Crystal; Space group; Case; Theory; Result
GaSbSe2Te; #156; -; r2SCAN+D3(BJ); "ρ 6.119 g cm⁻³; nearest-neighbor distance averaged over all atoms 2.749 Å; lattice constant a 3.926 Å; c-axis lattice parameter 9.695 Å; average Ga-site bond length (6 nearest neighbors) 2.680 Å"
Hf3TiBi2As2; P-3m1; P-3m1 order with 0% unlike pairs; r2SCAN+SOC; electronic density of states near the Fermi level (within about 0.4 eV) 0.340 states/eV per atom